DFT results

When SrPtTeO6 [P312] (biaxially strained by -3% in the (0001) plane) is calculated with r2SCAN meta-GGA, the cell volume per atom is 13.8 A^3/atom.
We ran DFT (PBEsol) on MnFe2ZnN [P4/mmm] (biaxially strained by -1% in the (110) plane) and found that its cell volume per atom is 10.1 A^3/atom.